First-principles data

crystal	functional	energy referenced to the starting point [eV]
Si: silicon with 1 B, 1 N and 2 H added, and 1 Si removed, structure a5ab10	PBEsol	-3.28